crystal & symmetry & case & theory & remark & result \\
\hline
HfCl$_{4}$ (hafnium tetrachloride) & P$\bar{1}$ & S$_{\mathrm{Cl}}$ (2-fold site), 1 in 24 & LDA & doubtful: it includes the strain energy of another functional's geometry & ΔE$_{sub}$ 2.74 eV \\
CuAl$_{4}$ & I4/m & (001) surface, 5.9 Å film & PBE & - & theoretical energy band gap 0.00 eV \\
FePtNi2 & Imma & - & EAM (force field) & - & V/N 11.6 Å³/atom \\
rocksalt scandium monosulfide & - & (110) surface, 7.3 Å film & r²SCAN & - & work function Φ 3.05 eV \\
CdSbS$_{2}$Br & C2/m & (010) surface, 3.9 Å film & WC & - & IP 6.23 eV \\
WMoSi4 & P21/m & - & PBE & - & V/N 13.6 Å³/atom \\
Nb & - & (001) film, about 12 Å thick & PBEsol & - & electronic DOS in a window of about ±0.2 eV centered on the Fermi energy 1.314 states/eV per atom \\
ordered Ge$_{0.125}$Sn$_{0.875}$ & P$\bar{4}$3m & - & r²SCAN & - & electronic DOS in a window of about ±0.4 eV centered on the Fermi energy 0.073 states/eV per atom \\
rocksalt cadmium(II) oxide & - & H$_{\mathrm{i}}^{0}$, 32-atom cell, Cd-rich & PET-OMat-S (machine-learned potential) & - & formation enthalpy 0.45 eV \\
L12 Au3Ni & Pm-3m & (111) surface, 4.6 Å film & PBEsol & - & theoretical energy band gap 0.00 eV \\
In4BrClI2 & Cm & - & PBE & doubtful: it includes the strain energy of another functional's geometry & alloy formation enthalpy from the C2/m parent compounds In$_{2}$ClI and In$_{2}$BrI 1.478 meV atom⁻¹ \\
geikielite (MgTiO3) & R-3 & V substituting for Ti, 1 in 8 & SCAN & - & net μ$_{spin}$ per cell 1 μB; maximum local spin moment 0.936 μB \\
Fe6Co4NiPt & C2/m & - & PBEsol & - & mean Ni–neighbor distance (12 nearest neighbors) 2.526 Å; mean Pt–neighbor distance (12 nearest neighbors) 2.555 Å \\
ordered W$_{0.5}$Mo$_{0.5}$GeSi & C2/m & (100) surface, 8.0 Å film & optB86b-vdW & - & electronic DOS in a window of about ±0.2 eV centered on the Fermi energy 0.632 states/eV per atom \\
FeTaO$_{4}$ (iron(III) tantalate) & Cmcm & - & SCAN & - & magnetic moment per atom 0.83 μB/atom \\
RhGe (rhodium germanide) & Pnma & (001) surface, 6.5 Å film & PBE & - & electronic DOS in a window of about ±0.2 eV centered on the Fermi energy 0.504 states/eV per atom \\